{"formula": "MnRuNiAl", "sg": "F-43m", "xc": "vdW-DF", "DOS within ~0.4 eV of E_F [states/eV per atom]": 0.671, "spin polarization around the Fermi energy [%]": 64.36, "largest atomic spin magnetic moment [Bohr magnetons]": 3.237}